Computed values

[r²SCAN+rVV10] Zr(NEt2)4 adsorbed on α-cristobalite SiO2(101) with 4.9 single silanols per nm², coverage 0.61 per nm², intact (remark: at best metastable, as a reacted form is lower in r2SCAN+rVV10): shortest H···N hydrogen-bond distance (surface O-H donor) = 1.77 Å, largest Zr-N bond length change upon adsorption = 0.039 Å, largest C-N bond length change upon adsorption = 0.020 Å, largest C-H bond length change upon adsorption = -0.010 Å